1. WMoS4, sheet: revPBE+SOC calculated smallest direct gap 1.522 eV
2. Fe7O8 (R-3m, no. 166), -4.5% uniaxial strain along [0001]: GGA-PBEsol atomic volume 9.8 Å^3/atom
3. GeSnS2Se2, two-dimensional (2D) nanosheet, on the lattice of ZrSnS2Se2: HSE06 hybrid DFT calculated smallest direct gap 1.455 eV
4. Cs3Gd2Br9 (R-3c, no. 167): PBE+U formation enthalpy -2.25 eV atom⁻¹